Calculated properties

We ran transition-state theory on RPBE with r2SCAN+rVV10's prefactor on one adsorbed Ti atom on an Nb(110) substrate (remark: the same calculation in r2SCAN+rVV10 missed its lab check on barriers; functionals disagree on its spin) and found that its site-to-site jump frequency per path along the easiest direction at 25 °C is 2.6e+09 s⁻¹, its site-to-site jump frequency per path along the easiest direction at 100 °C is 9.7e+09 s⁻¹ and its site-to-site jump frequency per path along the easiest direction at 250 °C is 4.4e+10 s⁻¹. When the complex formed by a S dopant on an O site and a Nb dopant on a Hf site (SO–NbHf) in monoclinic HfO2 (P2_1/c) (defect charge +1, O site with CN = 3, host d(O–Hf) = 2.04–2.14 Å) is calculated with DFT-r2SCAN, the net atomic charge from Bader analysis for one O atom 4.9 Å from the center of the defect is -1.34 e. When [Fe(C6H19N4)(OH)(H2O)2]3+ in water (distorted octahedral, sextet, ligand bound by 3 amine N, protonated at amine N; ligand, in any protonation state: triethylenetetramine) is calculated with ωB97M-V/SMD//B3LYP-D4 with no outer waters, the lowest Fe–N(amino) Wiberg bond order is 0.24, the WBI_max(Fe–N_amine), ligand is 0.28, the Wiberg index W_Fe–OH is 0.55, the min. Fe–O(aqua) Wiberg bond order (WBO) is 0.20 and the WBI_max(Fe–OH₂) is 0.21. We ran DFT-r2SCAN on a Ge dangling bond back-bonded to three Ge atoms near the HfO2/Ge(001) interface (0.7 Å into the Ge from interface 2, the lower (001) face of Ge against HfO2, total charge 0, reaction: Ge-H + H2O → Ge-OH + H2) (remark: one path at one site in one model; may include a change elsewhere in the stack; only H's modes are counted; not checked against measurements) and found that its change in forward barrier height due to zero-point energy, for hydrogen is -0.155 eV, its ZPE(TS) − ZPE(initial state), D isotope is -0.110 eV, its zero-point energy correction to the reverse barrier for hydrogen is -0.003 eV, its ΔE_ZPE,rev (D) is -0.002 eV, its ZPE(final state) − ZPE(initial state), H isotope is -0.152 eV and its reaction-energy shift from zero-point motion for ²H is -0.107 eV. When B on N's site next to Mg on B's site in h-BN (P63/mmc) (at the measured lattice, charge -1) is calculated with DFT-r2SCAN (remark: such values missed their lab check, which had only other elements), the defect-induced change in the 1s binding energy of one boron atom 1.3 Å from the center of the defect (initial-state model, relative to the perfect crystal) is -2.72 eV, the defect-induced change in the 1s binding energy of one boron atom 2.0 Å from the center of the defect (initial-state model, relative to the perfect crystal) is -1.62 eV, the defect-induced change in the 1s binding energy of one boron atom 2.1 Å from the center of the defect (initial-state model, relative to the perfect crystal) is -1.70 eV, the B 1s core-electron binding energy shift ΔCEBE referenced to defect-free bulk (initial-state model, mean of 2 atoms at a distance of 2.7 Å from the defect centre) is -1.55 eV, the defect-induced change in the 1s binding energy of one boron atom 3.0 Å from the center of the defect (initial-state model, relative to the perfect crystal) is -1.43 eV and the initial-state ΔEB(B 1s), defective minus perfect crystal, for a single atom 3.1 Å from the defect centre (lower signed value of 2 site types there) is -1.38 eV. When C diffusion along the Σ5 (001) twist grain boundary in bcc Mo is calculated with DFT-r2SCAN (remark: this method missed its lab check), the Em of interstitial C along [310] is 1.94 eV and the Em of interstitial C along [-130] is 1.94 eV. We ran DFT-r2SCAN on migration of the Sb interstitial in cubic CoSi2 (Fm-3m) and found that its antimony Bader net charge in the minimum-energy state is -0.47 e, its μ(Sb) in the lowest-energy state is 0 Bohr magnetons, its ground-state relaxation volume is 24.2 Å³, its closest Sb-Co contact in the lowest-energy structure is 2.50 angstrom and its closest Sb-Si contact in the lowest-energy structure is 2.59 angstrom. We ran HSE06 ΔSCF on r2SCAN geometries on a Zn atom (with a share of the trapped electrons; neighbours O at 2.01, 2.09 and 2.11 Å; nearest metal Ga at 2.65 Å; 1.59 Å from the defect) at an O vacancy (charge 0; the missing O was bonded to 1 In, 1 Ga and 1 Zn; nearest metals Zn at 1.6 Å, Ga at 1.6 Å, In at 2.2 Å, Ga at 3.2 Å and Ga at 3.7 Å) in In-Ga-Zn oxide (amorphous, 3:2:1 metal atomic ratio) (remark: not checked against measurements; a learned potential made the glass) and found that its Zn 2p core-level binding energy shift relative to the Zn average in the defect-free film is 0.08 eV. We ran TASK on r2SCAN geometries on MgZnO2 (Pmc2₁) with 3.12% In on the Mg site, 6.6×10²⁰ In atoms/cm³ (neutral dopants arranged periodically in an ordered alloy, fixed undoped r2SCAN cell, without spin-orbit interaction) (remark: not checked against measurements) and found that its energy shift on doping of the lowest component of the split conduction band minimum is -0.267 eV, its spectral weight of the lowest level of the split conduction band edge is 90 %, its energy of the second-lowest split conduction-band-edge level in the doped crystal relative to the undoped edge is 1.203 eV and its spectral weight of the second-lowest level formed by splitting of the conduction band edge Ec is 9 %. We ran r2SCAN+rVV10 on MoO2Cl2 adsorbate on a clean TiO2(001) substrate (anatase phase) (associative (non-dissociative) adsorption at 0.78 nm⁻²) (remark: partly dissociated, with a bond stretched by over 18%; the real surface's reconstruction is left out; the surface is metastable, as it has a lower form; a bond of the surface opens) and found that its shortest adsorbate–surface Cl–Ti distance is 2.35 angstrom, its shortest adsorbate–surface Mo–O distance is 1.85 angstrom, its shortest adsorbate–surface O–Ti distance is 1.83 angstrom, its largest adsorption-induced change in Mo-Cl bond length is 0.426 angstrom and its largest adsorption-induced change in Mo-O bond length is 0.174 angstrom. We ran transition-state theory on PBEsol with r2SCAN+rVV10's prefactor on one adsorbed antimony atom at a step with a triangular microfacet (B type) on the (111) surface of aluminum (remark: the same calculation in r2SCAN+rVV10 missed its lab check on barriers) and found that its hop-over (roll-over) step-descent rate per path at 25 °C is 77000 s⁻¹, its hop-over (roll-over) step-descent rate per path at 100 °C is 2.4e+06 s⁻¹, its hop-over (roll-over) step-descent rate per path at 250 °C is 1.2e+08 s⁻¹ and its hop-over (roll-over) step-descent rate per path at 400 °C is 1e+09 s⁻¹. We ran DFT-r2SCAN on the complex formed by an As dopant on a Si site and an Al dopant on a Si site (AsSi–AlSi) in 4H-SiC (P6_3mc) (4H, q = 0, Si site with 4 C at 1.89–1.90 Å and Si site with 4 C at 1.88–1.89 Å) (remark: such values missed their lab check) and found that its defect-induced change in the 2p binding energy of one silicon atom 3.9 Å from the center of the defect (initial-state model, relative to the perfect crystal) is -0.17 eV, its Si 2p core-electron binding energy shift ΔCEBE referenced to defect-free bulk (initial-state model, mean of 2 atoms at a distance of 4.1 Å from the defect centre) is -0.19 eV, its Si 2p core-electron binding energy shift ΔCEBE referenced to defect-free bulk (initial-state model, mean of 2 atoms at a distance of 4.4 Å from the defect centre) is -0.21 eV and its defect-induced change in the 1s binding energy of one carbon atom 4.5 Å from the center of the defect (initial-state model, relative to the perfect crystal) is 0.20 eV.